formula, case, functional, remark, C_Q (e²qQ/h) of ¹⁷O [MHz]
amorphous indium gallium zinc oxide with an atomic ratio of In:Ga:Zn = 2:1:2, "O atom (bonded to 2 In and 1 Ga; 3.09 Å from the defect) at an O vacancy (charge +2; the missing O was bonded to 2 In and 1 Ga; nearest metals Ga at 2.0 Å, In at 2.4 Å, In at 2.4 Å, Zn at 3.1 Å and Ga at 3.3 Å)", LAK on r2SCAN geometries, such values missed their lab check; a learned potential made the glass, 4.73